Calculated properties

O monovacancy close to the am-SiO₂/beta-Ga₂O₃(2̄01) heterointerface, 1.3 Å from interface 2 in a-SiO₂, coordinated by 2 Si / HSE06 (remark: one site in one model; shallow levels aren't counted) / stable charge state at EF = VBM of β-Ga₂O₃ 2 e / preferred charge state for Fermi level at CBM (β-Ga₂O₃) 0.00 e